DFT results

Compound & System & Functional & Remark & Log10 of the rate of crossing the barrier in s⁻¹ (from the gas at 1 Torr, per free site, 600 °C) & Log10 of the rate of crossing the barrier in s⁻¹ (from the gas at 1 Torr, per free site, 800 °C) & Log10 of the rate of crossing the barrier in s⁻¹ (from the gas at 1 Torr, per free site, 1000 °C) & Log10 of the rate constant of crossing the barrier in s⁻¹ (from the adsorbed state, 400 °C) & Log10 of the rate constant of crossing the barrier in s⁻¹ (from the adsorbed state, 600 °C) & Log10 of the rate constant of crossing the barrier in s⁻¹ (from the adsorbed state, 800 °C) \\
\hline
unpassivated, adsorbate-free Si(001) surface, 2×1 & reaction PCl3(g) → PCl2* + Cl* (dissociative adsorption; the two halves go to opposite ends of two neighbouring dimers) at whichever two nearby dimer atoms give the lowest path (bare Si and bare Si), surface cell area 2.36 nm² & transition-state theory on HSE06-D3(BJ)//r2SCAN+rVV10 & r2SCAN+rVV10 missed its lab check on barriers & 3.9 & 3.4 & 3.1 & 8.5 & 9.5 & 10.1 \\